orthorhombic-phase (100) Hf0.5Zr0.5O2 on top of a-SiO2, Zr atom (bonded to 6 O at 2.04 to 2.26 Å; 2.3 Å from the defect's centre; 4.0 Å into the orthorhombic Hf0.5Zr0.5O2 from the interface) at an O vacancy (charge +2; 4.5 Å into the orthorhombic Hf0.5Zr0.5O2 from the interface) in a stack by HSE06 ΔSCF (remark: atoms' shifts narrowly missed their lab check; one small model of the interface; the alloy is an ordered stand-in) -> Zr 3d XPS shift relative to the mean line of pristine orthorhombic Hf0.5Zr0.5O2 0.44 eV
monoclinic HfO2 [P21/c, no. 14], Zr_Hf–Ta_Hf complex, charge +1, atom: Zr with 7 O at 2.03 to 2.33 Å, part of the defect by PBEsol ΔSCF on r²SCAN geometries (remark: such values missed their lab check, which had only other elements) -> Zr 3d XPS chemical shift vs. Zr on the Hf site (q = 0) 0.18 eV